Q: What does RPBE give for Co grain-boundary diffusion in the (11-24)[1-100] symmetric tilt GB of HCP Ru (remark: the same calculation in r2SCAN missed its lab check)?
A: The energy barrier for migration along [1-100] of the pair formed by Co on a Ru site and a Ru vacancy is 1.83 eV, the energy barrier for migration along [22-4-3] of the pair formed by Co on a Ru site and a Ru vacancy is 1.49 eV, the migration energy of the Co interstitial or interstitialcy along [1-100] is 2.06 eV and the migration energy of the Co interstitial or interstitialcy along [22-4-3] is 1.83 eV.